GGA-PBEsol gives the band of the O-H stretch of weakly hydrogen-bonded OH bonded to Si (the 3rd highest in wavenumber of 3 such; one mode per cell) at the reacting site after the step O-H* + HfCp2Cl2 → O-Hf(C5H5)2Cl* + HCl on α-cristobalite SiO2(101) with a single-silanol density of 4.9 nm⁻² (A_cell = 1.6 nm²) (remark: not checked against measurements; the product may have lower forms; rough, from few k-points) an infrared intensity (per cell, summed over both in-plane directions) of 490 km/mol.